DFT results

At the rev-vdW-DF2 level, an ordered monolayer of the thiol C6HF5S (R-SH → RS* + ½ H2, R = pentafluorophenyl) on (110) face of bare tantalum (areal density 3.26 nm⁻², 2-molecule supercell) (remark: not checked against measurements; a ring has leant over, and binds through its carbons) shows a ΔE_rxn per molecule (vs uncoated surface + gas, negative if favourable) of -3.38 eV and a monolayer formation energy per unit area from the uncoated surface and the gas (negative if favourable) of -11.0 eV/nm².
According to r2SCAN+rVV10 on rev-vdW-DF2 geometries, an ordered monolayer of the aminosilane C10H17NSi (O-H* + R-SiMe2(NMe2) → O-SiMe2R* + HNMe2, R = phenyl) on hydroxylated m-HfO2 (001) facet with 7.6 bridging OH groups per nm² (areal density 2.53 nm⁻², 2-molecule supercell) (remark: not checked against measurements) has a ΔE_rxn per molecule (vs uncoated surface + gas, negative if favourable) of -1.02 eV.
At the BEEF-vdW on rev-vdW-DF2 geometries level, an ordered monolayer of the thiol C12H23F3S (R-SH → RS* + H*, R = 12,12,12-trifluorododecyl, H* on a surface anion) on clean rutile TiO2 (110) surface (areal density 3.92 nm⁻², 3-molecule supercell) (remark: not checked against measurements; sensitive to the slab's thickness; not every molecule is bonded to the surface; protons moved, so the layer isn't quite the equation's product) shows a ΔE_rxn per molecule (vs uncoated surface + gas, negative if favourable) of -1.16 eV.
At the optB88-vdW on rev-vdW-DF2 geometries level, an ordered monolayer of the phosphonic acid C6H7O3P (R-PO(OH)2 → RPO3H* + H*, R = phenyl, H* on a surface anion) on unfunctionalized RuO2(110) (areal density 5.1 nm⁻², 2-molecule supercell) (remark: not checked against measurements; r2SCAN+rVV10's magnetism here may be an artefact; not every molecule is bonded to the surface; protons moved, so the layer isn't quite the equation's product; without spin, though the layer may be magnetic) shows a ΔE_rxn per molecule (vs uncoated surface + gas, negative if favourable) of -2.79 eV.
At the BEEF-vdW on rev-vdW-DF2 geometries level, an ordered monolayer of the carboxylic acid C13H26O2 (R-COOH → RCOO* + ½ H2, R = dodecyl) on bare Cu(110) (3.72 molecules per nm², 1 per cell) (remark: not checked against measurements; a thicker slab binds a little more weakly) shows a ΔE_rxn per molecule (vs uncoated surface + gas, negative if favourable) of -1.75 eV.
According to optB88-vdW on rev-vdW-DF2 geometries, an ordered monolayer of the amine C18H39N (R-NH2 → RNH2*, R = octadecyl) on (111) face of bare rhodium (areal density 4.02 nm⁻², 1-molecule supercell) (remark: not checked against measurements) has a ΔE_rxn per molecule (vs uncoated surface + gas, negative if favourable) of -3.23 eV.
According to BEEF-vdW on rev-vdW-DF2 geometries, an ordered monolayer of the amine C6H7N (R-NH2 → RNH2*, R = phenyl) on bare tetragonal SrTiO3(001), TiO2-ended (areal density 2.2 nm⁻², 2-molecule supercell) (remark: not checked against measurements) has a ΔE_rxn per molecule (vs uncoated surface + gas, negative if favourable) of -1.01 eV.
At the optB88-vdW on rev-vdW-DF2 geometries level, an ordered monolayer of the amine C6H7N (R-NH2 → RNH2*, R = phenyl) on unfunctionalized RuAl(110) (areal density 3.99 nm⁻², 2-molecule supercell) (remark: not checked against measurements; r2SCAN+rVV10's magnetism here may be an artefact) shows a ΔE_rxn per molecule (vs uncoated surface + gas, negative if favourable) of -1.17 eV.
According to BEEF-vdW on rev-vdW-DF2 geometries, an ordered monolayer of the thiol C12H26S (R-SH → RS* + ½ H2, R = dodecyl) on (110) face of bare niobium (areal density 3.72 nm⁻², 2-molecule supercell) (remark: not checked against measurements) has a ΔE_rxn per molecule (vs uncoated surface + gas, negative if favourable) of -3.28 eV and a work function of the unfunctionalized surface of 4.68 eV.
According to BEEF-vdW on rev-vdW-DF2 geometries, an ordered monolayer of the carboxylic acid C12H24O2 (R-COOH → RCOO* + H*, R = undecyl, H* on a surface anion) on unfunctionalized AlN(10-10) (areal density 4.32 nm⁻², 2-molecule supercell) (remark: not checked against measurements) has a ΔE_rxn per molecule (vs uncoated surface + gas, negative if favourable) of -4.60 eV.
According to optB88-vdW on rev-vdW-DF2 geometries, an ordered monolayer of the thiol C12H26S (R-SH → RS* + ½ H2, R = dodecyl) on bare CoSi2(111), ending in a Si-Co-Si trilayer (areal density 3.28 nm⁻², 2-molecule supercell) (remark: not checked against measurements) has a ΔE_rxn per molecule (vs uncoated surface + gas, negative if favourable) of -2.60 eV.
According to r2SCAN+rVV10 on rev-vdW-DF2 geometries, an ordered monolayer of the alcohol C18H38O (R-OH → RO* + ½ H2, R = octadecyl) on (0001) face of bare cobalt (areal density 3.81 nm⁻², 1-molecule supercell) (remark: not checked against measurements) has a ΔE_rxn per molecule (vs uncoated surface + gas, negative if favourable) of -2.48 eV and a work function of the unfunctionalized surface of 5.11 eV.
At the optB88-vdW on rev-vdW-DF2 geometries level, an ordered monolayer of the carboxylic acid C11H5F17O2 (R-COOH → RCOO* + H*, R = 1H,1H,2H,2H-perfluorodecyl, H* on a surface anion) on unfunctionalized GaN(10-10) (areal density 2.43 nm⁻², 2-molecule supercell) (remark: not checked against measurements) shows a ΔE_rxn per molecule (vs uncoated surface + gas, negative if favourable) of -4.66 eV.
At the BEEF-vdW on rev-vdW-DF2 geometries level, an ordered monolayer of the amine C4H11N (R-NH2 → RNH2*, R = butyl) on bare Pt(111) (4.28 molecules per nm², 2 per cell) (remark: not checked against measurements) shows a ΔE_rxn per molecule (vs uncoated surface + gas, negative if favourable) of -0.82 eV and a work function of the unfunctionalized surface of 5.92 eV.
According to rev-vdW-DF2, an ordered monolayer of the carboxylic acid C5H10O2 (R-COOH → RCOO* + ½ H2, R = butyl) on (111) face of bare nickel (areal density 4.81 nm⁻², 1-molecule supercell) (remark: not checked against measurements) has a ΔE_rxn per molecule (vs uncoated surface + gas, negative if favourable) of -1.15 eV, a monolayer formation energy per unit area from the uncoated surface and the gas (negative if favourable) of -5.5 eV/nm² and a work function of the unfunctionalized surface of 5.37 eV.
According to BEEF-vdW on rev-vdW-DF2 geometries, an ordered monolayer of the alcohol C12H26O (R-OH → RO* + ½ H2, R = dodecyl) on unfunctionalized NiAl(110) (areal density 3.46 nm⁻², 2-molecule supercell) (remark: not checked against measurements) has a ΔE_rxn per molecule (vs uncoated surface + gas, negative if favourable) of -1.50 eV and a work function of the unfunctionalized surface of 4.89 eV.
At the r2SCAN+rVV10 on rev-vdW-DF2 geometries level, an ordered monolayer of the alcohol C12H26O (R-OH → RO* + H*, R = dodecyl, H* on a surface anion) on clean rutile GeO2 (110) surface (areal density 3.74 nm⁻², 2-molecule supercell) (remark: not checked against measurements; sensitive to the slab's thickness; protons moved, so the layer isn't quite the equation's product) shows a ΔE_rxn per molecule (vs uncoated surface + gas, negative if favourable) of -2.59 eV.
According to r2SCAN+rVV10 on rev-vdW-DF2 geometries, an ordered monolayer of the phosphonic acid C12H11O3P (R-PO(OH)2 → RPO3H* + ½ H2, R = biphenyl-4-yl) on (111) face of bare aluminum (areal density 3.63 nm⁻², 1-molecule supercell) (remark: not checked against measurements; a thicker slab binds a little more weakly) has a ΔE_rxn per molecule (vs uncoated surface + gas, negative if favourable) of -3.16 eV.
According to r2SCAN+rVV10 on rev-vdW-DF2 geometries, an ordered monolayer of the sulfonic acid C4H10O3S (R-SO3H → RSO3* + ½ H2, R = butyl) on (111) face of bare silver (areal density 4.63 nm⁻², 1-molecule supercell) (remark: not checked against measurements) has a ΔE_rxn per molecule (vs uncoated surface + gas, negative if favourable) of -1.39 eV and a work function of the unfunctionalized surface of 4.53 eV.
At the optB88-vdW on rev-vdW-DF2 geometries level, an ordered monolayer of the carboxylic acid C8H8O2 (R-COOH → RCOO* + H*, R = benzyl, H* on a surface anion) on α-Al2O3 (surface orientation (0001), no adsorbates) (areal density 5.11 nm⁻², 2-molecule supercell) (remark: not checked against measurements; includes a rearrangement of the surface) shows a ΔE_rxn per molecule (vs uncoated surface + gas, negative if favourable) of -2.92 eV.
According to r2SCAN+rVV10 on rev-vdW-DF2 geometries, an ordered monolayer of the carboxylic acid C13H26O2 (R-COOH → RCOO* + ½ H2, R = dodecyl) on (111) face of bare iridium (areal density 3.93 nm⁻², 1-molecule supercell) (remark: not checked against measurements; a thicker slab probably binds a little more strongly) has a ΔE_rxn per molecule (vs uncoated surface + gas, negative if favourable) of -1.89 eV.
At the rev-vdW-DF2 level, an ordered monolayer of the carboxylic acid C13H10O2 (R-COOH → RCOO* + H*, R = biphenyl-4-yl, H* on a surface anion) on clean rutile SnO2 (110) surface (areal density 3.11 nm⁻², 2-molecule supercell) (remark: not checked against measurements; sensitive to the slab's thickness) shows a ΔE_rxn per molecule (vs uncoated surface + gas, negative if favourable) of -2.79 eV and a monolayer formation energy per unit area from the uncoated surface and the gas (negative if favourable) of -8.7 eV/nm².
At the optB88-vdW on rev-vdW-DF2 geometries level, an ordered monolayer of the silanetriol C11H26O3Si (O-H* + R-Si(OH)3 → O-Si(OH)2R* + H2O, R = undecyl) on 4H-SiC(0001):OH, with a 1:1 ratio of OH to top-layer Si atoms (areal density 3.49 nm⁻², 2-molecule supercell) (remark: not checked against measurements; on the hexagonally stacked one of this polytype's two terraces; the silanes aren't cross-linked) shows a ΔE_rxn per molecule (vs uncoated surface + gas, negative if favourable) of -1.73 eV.
According to optB88-vdW on rev-vdW-DF2 geometries, an ordered monolayer of the amine C12H27N (R-NH2 → RNH2*, R = dodecyl) on unfunctionalized MgO(100) (areal density 4.55 nm⁻², 2-molecule supercell) (remark: not checked against measurements) has a ΔE_rxn per molecule (vs uncoated surface + gas, negative if favourable) of -2.05 eV.
According to BEEF-vdW on rev-vdW-DF2 geometries, an ordered monolayer of the alkene C6H12 (Si-H* + R-CH=CH2 → Si-CH2CH2R*, R = butyl) on Si(110), with one H on each top Si atom (4.79 molecules per nm², 2 per cell) (remark: not checked against measurements) has a ΔE_rxn per molecule (vs uncoated surface + gas, negative if favourable) of -1.38 eV.
At the optB88-vdW on rev-vdW-DF2 geometries level, an ordered monolayer of the alkene C20H40 (C-H* + R-CH=CH2 → C-CH2CH2R*, R = octadecyl) on H-passivated diamond(111) surface, with every outermost C atom capped by one H (areal density 3.65 nm⁻², 1-molecule supercell) (remark: not checked against measurements) shows a ΔE_rxn per molecule (vs uncoated surface + gas, negative if favourable) of -2.29 eV.
At the BEEF-vdW on rev-vdW-DF2 geometries level, an ordered monolayer of the sulfonic acid C8H18O3S (R-SO3H → RSO3* + H*, R = octyl, H* on a surface anion) on unpassivated (0001) face of hexagonal La2O3 (areal density 2.99 nm⁻², 2-molecule supercell) (remark: not checked against measurements; includes a rearrangement of the surface) shows a ΔE_rxn per molecule (vs uncoated surface + gas, negative if favourable) of -2.72 eV.
At the r2SCAN+rVV10 on rev-vdW-DF2 geometries level, an ordered monolayer of the phosphonic acid C6H2F5O3P (R-PO(OH)2 → RPO3H* + ½ H2, R = pentafluorophenyl) on bare Mo(110) (4.09 molecules per nm², 2 per cell) (remark: not checked against measurements) shows a ΔE_rxn per molecule (vs uncoated surface + gas, negative if favourable) of -3.49 eV and a work function of the unfunctionalized surface of 4.77 eV.
According to BEEF-vdW on rev-vdW-DF2 geometries, an ordered monolayer of the silanetriol C8H20O3Si (O-H* + R-Si(OH)3 → O-Si(OH)2R* + H2O, R = octyl) on α-quartz SiO2(10-10) with 7.6 vicinal silanols per nm² (3.82 molecules per nm², 1 per cell) (remark: not checked against measurements; the silanes aren't cross-linked) has a ΔE_rxn per molecule (vs uncoated surface + gas, negative if favourable) of -0.85 eV.
At the optB88-vdW on rev-vdW-DF2 geometries level, an ordered monolayer of the amine C8H19N (R-NH2 → RNH2*, R = octyl) on uncoated W2N(001) in the tetragonal β-Mo2N structure type (areal density 3.64 nm⁻², 2-molecule supercell) (remark: not checked against measurements; the uncoated surface has a lower, rebuilt form) shows a ΔE_rxn per molecule (vs uncoated surface + gas, negative if favourable) of -2.24 eV.
According to BEEF-vdW on rev-vdW-DF2 geometries, an ordered monolayer of the carboxylic acid C7H5F9O2 (R-COOH → RCOO* + ½ H2, R = 1H,1H,2H,2H-perfluorohexyl) on (110) face of bare tungsten (areal density 3.54 nm⁻², 1-molecule supercell) (remark: not checked against measurements; a carboxylate has bent over, and binds through its carbon too) has a ΔE_rxn per molecule (vs uncoated surface + gas, negative if favourable) of -2.10 eV.
At the rev-vdW-DF2 level, an ordered monolayer of the alcohol C8H18O (R-OH → RO* + H*, R = octyl, H* on a surface anion) on bare wurtzite ZnO(10-10) (3.98 molecules per nm², 2 per cell) (remark: not checked against measurements; protons moved, so the layer isn't quite the equation's product) shows a ΔE_rxn per molecule (vs uncoated surface + gas, negative if favourable) of -1.96 eV and a monolayer formation energy per unit area from the uncoated surface and the gas (negative if favourable) of -7.8 eV/nm².